{"compound": "Al2Ca", "space_group": "Fd-3m", "system": "0.2 at.% excess Al", "method": "RPBE + dilute-defect thermodynamics", "remark": "the same calculation in r2SCAN missed its lab check on diffusion in compounds; a lower path may exist", "apparent activation energy for interstitial-mediated diffusion at 300 °C, Ca interstitial, formation plus migration [eV]": 5.73}